DFT results

ordered HTa$_{0.5}$Nb$_{0.5}$O$_{3}$ (space group C2/c, #15) was studied in DFT (PBE), where its mean distance between the hydrogen site and the 4 closest atoms equals 2.082 angstrom.